DFT results

Task: estimate the MACE-MPA-0+D3(BJ) (machine-learned potential) result for CuGaTeS (Cc, #9).
Answer: ΔH_f -0.40 eV per atom

Q: What does WC give for AuCu2NiSn2 (C2/m, #12) (remark: doubtful: it includes the strain energy of another functional's geometry)?
A: The ΔH_f is -0.07 eV per atom.

Q: What does PET-OMat-S (machine-learned potential) give for Ba2IrZn6 (P-3m1) (remark: doubtful: it relaxed to a cell whose proportions differ from the given one's by over 8%)?
A: The ΔH_f is -0.18 eV per atom.

Task: estimate the MACE-MPA-0 (machine-learned potential) result for Ba5CaMg4 (P4/mmm, #123).
Answer: ΔH_f -0.04 eV per atom

Task: estimate the GGA-PBEsol result for Y9Zn2Ga (Cmmm, #65).
Answer: ΔH_f -0.21 eV per atom

Q: What does GGA-PBEsol give for Ba3ReO6 (I4/m, #87)?
A: The ΔH_f is -2.46 eV per atom.

Q: What does SG4 give for Sc4PtCu2Al (R-3m) (remark: doubtful: it includes the strain energy of another functional's geometry)?
A: The ΔH_f is -0.56 eV per atom.

Task: estimate the SOGGA result for LaNiSnSi (Cmcm, #63) (remark: doubtful: it includes the strain energy of another functional's geometry).
Answer: ΔH_f -0.83 eV per atom

Q: What does BLYP give for Ta3Se4 (P63/m, #176) (remark: doubtful: it includes the strain energy of another functional's geometry)?
A: The ΔH_f is -0.61 eV per atom.

Task: estimate the HSE06 hybrid DFT result for K2NaLiPbO4 (Cm, #8).
Answer: ΔH_f -1.29 eV per atom

Task: estimate the GAM result for Pb2Sn4TeSSe4 (Cmmm, #65).
Answer: ΔH_f -0.31 eV per atom

Task: estimate the WC result for Na3Ba3AsSb2 (P-62m, #189) (remark: doubtful: it includes the strain energy of another functional's geometry).
Answer: ΔH_f -0.95 eV per atom

Q: What does PET-OMAD-S (machine-learned potential) give for Zr5CN4 (Immm, #71)?
A: The ΔH_f is -1.79 eV per atom.

Q: What does PBEsol+SOC give for BaAg2SiSe2Te2 (Fmm2, #42) (remark: doubtful: it includes the strain energy of another functional's geometry)?
A: The ΔH_f is -0.60 eV per atom.

Task: estimate the r2SCAN meta-GGA result for Cs2Cu2SSe (Amm2, #38).
Answer: ΔH_f -0.89 eV per atom

Task: estimate the r2SCAN meta-GGA result for Ba6TiO8 (Fm-3m) (remark: doubtful: two programs disagree under PBEsol).
Answer: ΔH_f -2.93 eV per atom